Computed values

gaseous APTES, name: (3-aminopropyl)triethoxysilane
functional: binary-encounter-Bethe (BEB) theory on G0W0 levels//ωB97X-D3(BJ)
remark: not checked against measurements
electron-impact total ionization cross section (TICS) at 70 eV: 37.0 Å²
electron-impact total ionization cross section (TICS) at 100 eV: 36.3 Å²
electron-impact total ionization cross section (TICS) at 200 eV: 29.2 Å²
electron-impact total ionization cross section (TICS) at 500 eV: 17.3 Å²
electron-impact total ionization cross section (TICS) at 1000 eV: 10.5 Å²

gaseous AlH(SMe), name: hydrido(methanethiolato)aluminium
functional: binary-encounter-Bethe (BEB) theory on G0W0 levels//ωB97X-D3(BJ)
remark: not checked against measurements
electron-impact total ionization cross section (TICS) at 70 eV: 11.3 Å²
electron-impact total ionization cross section (TICS) at 100 eV: 10.4 Å²
electron-impact total ionization cross section (TICS) at 200 eV: 7.66 Å²
electron-impact total ionization cross section (TICS) at 500 eV: 4.24 Å²
electron-impact total ionization cross section (TICS) at 1000 eV: 2.51 Å²

gaseous Al(CF3)Cl, name: chloro(trifluoromethyl)aluminium
functional: binary-encounter-Bethe (BEB) theory on G0W0 levels//ωB97X-D3(BJ)
remark: not checked against measurements
electron-impact total ionization cross section (TICS) at 70 eV: 10.9 Å²
electron-impact total ionization cross section (TICS) at 100 eV: 10.9 Å²
electron-impact total ionization cross section (TICS) at 200 eV: 9.21 Å²
electron-impact total ionization cross section (TICS) at 500 eV: 5.71 Å²
electron-impact total ionization cross section (TICS) at 1000 eV: 3.55 Å²

gaseous Ir(thd)(CO)2, name: dicarbonyl(2,2,6,6-tetramethyl-3,5-heptanedionato)iridium
functional: binary-encounter-Bethe (BEB) theory on G0W0 levels//ωB97X-D3(BJ)
remark: not checked against measurements
electron-impact total ionization cross section (TICS) at 70 eV: 45.2 Å²
electron-impact total ionization cross section (TICS) at 100 eV: 44.6 Å²
electron-impact total ionization cross section (TICS) at 200 eV: 36.0 Å²
electron-impact total ionization cross section (TICS) at 500 eV: 21.5 Å²
electron-impact total ionization cross section (TICS) at 1000 eV: 13.1 Å²

gaseous SiMe(NH2)3, name: triamino(methyl)silane
functional: binary-encounter-Bethe (BEB) theory on G0W0 levels//ωB97X-D3(BJ)
remark: not checked against measurements
electron-impact total ionization cross section (TICS) at 70 eV: 15.0 Å²
electron-impact total ionization cross section (TICS) at 100 eV: 14.6 Å²
electron-impact total ionization cross section (TICS) at 200 eV: 11.5 Å²
electron-impact total ionization cross section (TICS) at 500 eV: 6.75 Å²
electron-impact total ionization cross section (TICS) at 1000 eV: 4.08 Å²

gaseous Y(OEt)3, name: triethoxoyttrium
functional: binary-encounter-Bethe (BEB) theory on Hartree-Fock orbitals with an ωB97M-V threshold
remark: not checked against measurements
electron-impact total ionization cross section (TICS) at 70 eV: 25.0 Å²
electron-impact total ionization cross section (TICS) at 100 eV: 24.8 Å²
electron-impact total ionization cross section (TICS) at 200 eV: 20.3 Å²
electron-impact total ionization cross section (TICS) at 500 eV: 12.1 Å²
electron-impact total ionization cross section (TICS) at 1000 eV: 7.41 Å²

gaseous BCl(OMe), name: chloro(methoxo)boron
functional: binary-encounter-Bethe (BEB) theory on G0W0 levels//ωB97X-D3(BJ)
remark: not checked against measurements
electron-impact total ionization cross section (TICS) at 70 eV: 9.72 Å²
electron-impact total ionization cross section (TICS) at 100 eV: 9.51 Å²
electron-impact total ionization cross section (TICS) at 200 eV: 7.59 Å²
electron-impact total ionization cross section (TICS) at 500 eV: 4.47 Å²
electron-impact total ionization cross section (TICS) at 1000 eV: 2.72 Å²

gaseous SiFBr2, name: dibromofluorosilyl radical
functional: binary-encounter-Bethe (BEB) theory on G0W0 levels//ωB97X-D3(BJ)
remark: not checked against measurements
electron-impact total ionization cross section (TICS) at 70 eV: 12.0 Å²
electron-impact total ionization cross section (TICS) at 100 eV: 11.4 Å²
electron-impact total ionization cross section (TICS) at 200 eV: 8.85 Å²
electron-impact total ionization cross section (TICS) at 500 eV: 5.11 Å²
electron-impact total ionization cross section (TICS) at 1000 eV: 3.07 Å²

gaseous SbMe2(tBu), name: (tert-butyl)dimethylantimony
functional: binary-encounter-Bethe (BEB) theory on Hartree-Fock orbitals with an ωB97M-V threshold
remark: not checked against measurements
electron-impact total ionization cross section (TICS) at 70 eV: 21.3 Å²
electron-impact total ionization cross section (TICS) at 100 eV: 20.4 Å²
electron-impact total ionization cross section (TICS) at 200 eV: 15.7 Å²
electron-impact total ionization cross section (TICS) at 500 eV: 9.04 Å²
electron-impact total ionization cross section (TICS) at 1000 eV: 5.43 Å²

gaseous SiCl2(OMe2), name: dichloro(dimethyl ether)silicon
functional: binary-encounter-Bethe (BEB) theory on G0W0 levels//ωB97X-D3(BJ)
remark: not checked against measurements
electron-impact total ionization cross section (TICS) at 70 eV: 18.4 Å²
electron-impact total ionization cross section (TICS) at 100 eV: 17.6 Å²
electron-impact total ionization cross section (TICS) at 200 eV: 13.7 Å²
electron-impact total ionization cross section (TICS) at 500 eV: 7.87 Å²
electron-impact total ionization cross section (TICS) at 1000 eV: 4.73 Å²

gaseous SnMe3(OiPr), name: isopropoxotrimethyltin
functional: binary-encounter-Bethe (BEB) theory on G0W0 levels//ωB97X-D3(BJ)
remark: not checked against measurements
electron-impact total ionization cross section (TICS) at 70 eV: 24.6 Å²
electron-impact total ionization cross section (TICS) at 100 eV: 23.7 Å²
electron-impact total ionization cross section (TICS) at 200 eV: 18.6 Å²
electron-impact total ionization cross section (TICS) at 500 eV: 10.8 Å²
electron-impact total ionization cross section (TICS) at 1000 eV: 6.50 Å²

gaseous SnCl2(thf), name: dichloro(tetrahydrofuran)tin
functional: binary-encounter-Bethe (BEB) theory on G0W0 levels//ωB97X-D3(BJ)
remark: not checked against measurements
electron-impact total ionization cross section (TICS) at 70 eV: 23.8 Å²
electron-impact total ionization cross section (TICS) at 100 eV: 22.8 Å²
electron-impact total ionization cross section (TICS) at 200 eV: 17.7 Å²
electron-impact total ionization cross section (TICS) at 500 eV: 10.2 Å²
electron-impact total ionization cross section (TICS) at 1000 eV: 6.13 Å²